## HfTi3Ga4Sb4 (space group I4mm)
DFT (r2SCAN) results
heat of formation: -0.34 eV/atom

## CuAuIn2Te4 (space group I-4)
MS2 results
remark: doubtful: it includes the strain energy of another functional's geometry
heat of formation: -0.20 eV/atom

## NaLaSnO4 (space group P4/nmm)
r2SCAN+D3(BJ) results
heat of formation: -2.51 eV/atom

## HfTi2Au2NiAl3 (space group Amm2)
MACE-MPA-0 (machine-learned potential) results
heat of formation: -0.53 eV/atom

## TaMo2AlB8 (space group P6/mmm)
DFT (r2SCAN) results
heat of formation: -0.34 eV/atom

## Sr3In4 (space group Immm)
DFT (r2SCAN) results
heat of formation: -0.56 eV/atom

## WTiZrSnS8 (space group P-1)
DFT (PBEsol) results
heat of formation: -0.95 eV/atom

## Mo4Rh3Pt (space group Fmm2)
DFT (r2SCAN) results
heat of formation: -0.25 eV/atom

## Ba3Mn2S6 (space group I4/mmm)
DFT (r2SCAN) results
heat of formation: -1.78 eV/atom

## CaAu2Si2 (space group I4/mmm)
r2SCAN+SOC results
heat of formation: -0.53 eV/atom

## TlIn3H4S4 (space group P1)
rVV10 results
heat of formation: -0.33 eV/atom

## AlIn3O4Cl4 (space group Fmm2)
HSE06+D3(BJ) results
heat of formation: -1.77 eV/atom